DFT results

Ta6Nb in C2/m, (100) surface, 10.3 Å film; PBEsol; workfunction: 4.18 eV
PdIn2 in I4/mcm, (100) surface, 6.5 Å film; r2SCAN+D3(BJ); workfunction: 4.15 eV
CaTi2Ir2 in I4/mmm, (100) surface, 6.3 Å film; TASK; workfunction: 3.11 eV
IrRh2Ni2Al5 in R3m, (11-20) surface, 8.3 Å film; LDA; workfunction: 4.96 eV
Po in Pm-3m, (311) surface, 8.0 Å film; PBEsol+SOC; workfunction: 4.22 eV
TaAlN2 in P3m1, (11-20) surface, 7.8 Å film; PBEsol; workfunction: 3.53 eV
Au4Cu5Zn in C2/m, (100) surface, 13.4 Å film; r2SCAN+SOC; workfunction: 4.72 eV
ZrPd2Al5, thin (100)-oriented layer, about 10 Å thick (on the ordered crystal's own axes), with Cd for the outermost Al; r2SCAN; workfunction: 4.35 eV
Ta2Mo3S10, Vac_S[0] center (site 1 of 5) in a sheet, 30-atom cell; r2SCAN+D3(BJ)-ATM; workfunction: 5.78 eV
Cu3Al4 in R-3m, (11-20) surface, 4.2 Å film; r2SCAN+D3(BJ); workfunction: 4.49 eV
Mg2Rh2Zn in P4/mbm, (100) surface, 12.9 Å film; HSE12s; workfunction: 3.83 eV
LaSc5Rh4 in P4/mmm, (101) surface, 12.6 Å film; HSE06; workfunction: 3.31 eV
Sc2Ni6B in Fm-3m, (111) surface, 17.3 Å film; HSE06; workfunction: 4.44 eV
NiAgCu3 in R3m, (11-20) surface, 7.8 Å film; PBEsol; workfunction: 4.43 eV
Au2Al in Pnma, (001) surface, 17.7 Å film; HSEsol; workfunction: 5.02 eV
Ba2ZnAl in R3m, (11-20) surface, 4.5 Å film; r2SCAN; workfunction: 2.40 eV